formula & space group & theory & energy separation between the two highest valence bands [eV] \\
\hline
anti-K2NiF4-type Sr$_{4}$Sb$_{2}$O & - & r²SCAN+rVV10 & 0.00 \\
β-TaON & P21/c & r²SCAN & 0.00 \\
AgSbF$_{4}$ & I4$_{1}$md, #109 & r²SCAN & 1.71 \\
Zr$_{7}$O$_{11}$N$_{2}$ & P1, #1 & r²SCAN & 0.07 \\
lead hexafluorozirconate & Cmme, #67 & r²SCAN & 0.52 \\
RbIn(PO$_{4}$)(OH) & P4$_{3}$2$_{1}$2, #96 & r²SCAN & 0.00 \\
tin(II) bromide & P6$_{3}$/m, #176 & r²SCAN+rVV10 & 0.00 \\
C14H10O2N2Cl2 & P-1 & r²SCAN+rVV10 & 0.35 \\
Cs$_{4}$GeO$_{4}$ & P$\bar{1}$, #2 & r²SCAN & 0.00 \\
NdBi2O4Br & P4/mmm & r²SCAN & 0.59 \\
Cs$_{2}$Ag$_{2}$TiTe$_{4}$ & C222, #21 & r²SCAN+rVV10 & 0.23 \\
Ba4LuSbO8 & Cmmm & r²SCAN & 0.23 \\
K2Hf(OH)6 & R-3 & r²SCAN+rVV10 & 0.00 \\
Cd$_{3}$In$_{2}$Se$_{3}$S$_{3}$ & R3, #146 & r²SCAN+rVV10 & 0.00 \\
KSrYCl$_{6}$ & P$\bar{3}$1c, #163 & r²SCAN+rVV10 & 0.00 \\
C$_{7}$H$_{8}$N$_{6}$O$_{2}$S & P$\bar{1}$, #2 & r²SCAN+rVV10 & 0.09 \\
CaMg5(CO3)(PO4)3(OH) & P-1 & r²SCAN+rVV10 & 0.00 \\
Na$_{2}$Ta$_{2}$SeS$_{3}$ & P3m1, #156 & r²SCAN & 0.70 \\
Cd$_{3}$(BO$_{3}$)(PO$_{4}$) & Pna2$_{1}$, #33 & r²SCAN & 0.00 \\
NaLiSe & Pnma, #62 & r²SCAN & 0.00 \\
LaCuSnS$_{3}$ & P2$_{1}$/m, #11 & r²SCAN & 0.17 \\
orthorhombic perovskite potassium niobate & - & r²SCAN & 0.02 \\
ordered Mg$_{0.5}$Zn$_{0.5}$Se & Pna2$_{1}$, #33 & r²SCAN+rVV10 & 0.00 \\
NaAgPtF$_{6}$ & P$\bar{3}$1c, #163 & r²SCAN & 0.00 \\
C$_{4}$H$_{6}$N$_{2}$O & C2/c, #15 & r²SCAN+rVV10 & 0.11 \\
InPS$_{4}$ & I$\bar{4}$, #82 & r²SCAN & 0.40 \\
BaCa$_{2}$Zr$_{2}$O$_{7}$ & Imm2, #44 & r²SCAN & 0.00 \\
YScO$_{2}$Te & P2$_{1}$/m, #11 & r²SCAN & 0.53 \\
RbRhAs$_{2}$O$_{7}$ & P$\bar{1}$, #2 & r²SCAN & 0.07 \\
SrDyAl$_{3}$O$_{7}$ & Cmm2, #35 & r²SCAN & 0.03 \\
CaZn$_{3}$Sn$_{4}$O$_{12}$ & Im$\bar{3}$, #204 & r²SCAN & 0.00 \\
strontium orthogermanate & P2$_{1}$/m, #11 & r²SCAN & 0.28 \\